r2SCAN+rVV10 run on CaLaAsTe [#160] finished: magnetic moment = 0.00 μ_B/atom
r2SCAN+rVV10 run on CaY3MgInSe8 [Pmn21] finished: magnetic moment = 0.00 μ_B/atom
r2SCANh run on Ga₃BO₆ [#62] finished: magnetic moment = 0.00 μ_B/atom
r2SCAN+rVV10 run on Cs₂PdAu₂ [#64] finished: magnetic moment = 0.00 μ_B/atom
r²SCAN run on C49 ZrSi₂ finished: magnetic moment = 0.00 μ_B/atom
r²SCAN run on Zr₈Ge₈Sb₃AsTe₄ [#6] finished: magnetic moment = 0.00 μ_B/atom
r²SCAN run on Ce₆VO₁₂ [#148] finished: magnetic moment = 0.26 μ_B/atom
HSE06+D3 run on HgI₂ [#72] finished: magnetic moment = 0.00 μ_B/atom
r2SCAN+rVV10 run on Mg₅InAl₉Te₂₀ [#1] finished: magnetic moment = 0.00 μ_B/atom
r2SCAN+rVV10 run on Ti2CBi [C2/m] (remark: the magnetic order is undecided) finished: magnetic moment = 0.02 μ_B/atom
r²SCAN run on La2Mo6S9 [P-1] finished: magnetic moment = 0.00 μ_B/atom
HSEsol run on Al2SnTe [I-42d] finished: magnetic moment = 0.00 μ_B/atom
r²SCAN run on Ca₂NiPdGe₂ [#115] finished: magnetic moment = 0.00 μ_B/atom
r²SCAN run on Ba₂TiO₃(O₂) [#19] finished: magnetic moment = 0.00 μ_B/atom
HSE06+D3 run on Zn₄Ga₇O₄N₇HF [#6] finished: magnetic moment = 0.00 μ_B/atom
r2SCAN+rVV10 run on Cd₂Be₃Se₄S [#4] finished: magnetic moment = 0.00 μ_B/atom